(110)-oriented Mn₅Fe₂Ni₃ surface (P4/mmm), 8.1 Å film
functional: PBEsol
remark: doubtful
surface energy: 2.3 J/m2

BaSnF6 (Fm-3m), (001) surface, 9.1 Å film
functional: LDA
remark: doubtful: it includes the strain energy of another functional's geometry
surface energy: 0.3 J/m2

(100)-oriented β-zirconium monosilicide surface (Cmcm), 9.3 Å film
functional: PET-MAD-S 1.6 (machine-learned potential)
surface energy: 2.4 J/m2

(11-20)-oriented LiSnBr₃ surface (R3c), 3.6 Å film
functional: PBEsol
surface energy: 0.1 J/m2

TaNb9 (P4/mmm), (110) surface, 4.6 Å film
functional: r²SCAN
surface energy: 2.3 J/m2

(11-20)-oriented Ba₂NiZn surface (R3m), 6.5 Å film
functional: HSE06
remark: doubtful: it includes the strain energy of another functional's geometry
surface energy: 0.5 J/m2

(100)-oriented Zr₅In surface (Cmmm), 8.8 Å film
functional: N12
remark: doubtful: it includes the strain energy of another functional's geometry
surface energy: 1.7 J/m2

(11-20)-oriented AgCu₃Ni₂Sn₂ surface (R-3m), 10.7 Å film
functional: r²SCAN
surface energy: 1.1 J/m2

(010)-oriented La₆SbBi₅ surface (C2/m), 6.9 Å film
functional: HSE12s
remark: doubtful: it includes the strain energy of another functional's geometry
surface energy: 1.0 J/m2

(11-20)-oriented Y₄SnC₂Bi surface (P-6m2), 5.4 Å film
functional: r²SCAN
surface energy: 1.3 J/m2

(11-20)-oriented In₃Ga₂As₂Sb₃ surface (R3m), 8.8 Å film
functional: HISS
remark: doubtful: it includes the strain energy of another functional's geometry
surface energy: 0.5 J/m2

(001)-oriented MgNb₂S₄ surface (Pnnm), 8.4 Å film
functional: PBEsol
surface energy: 1.7 J/m2

(10-10)-oriented FeCo₄Pt surface (P6/mmm), 6.9 Å film
functional: PBEsol
surface energy: 2.6 J/m2

(110)-oriented CaPtP surface (Pmc2₁), 3.8 Å film
functional: PBEsol
surface energy: 1.1 J/m2

Fe4CoAl2 (R-3m), (0001) surface, 5.8 Å film
functional: r²SCAN
remark: doubtful: it includes the strain energy of another functional's geometry
surface energy: 2.9 J/m2

(110)-oriented Pb₃Sn₃SeTe₅ surface (P2/m), 3.9 Å film
functional: mBEEF
remark: doubtful: it includes the strain energy of another functional's geometry
surface energy: 0.4 J/m2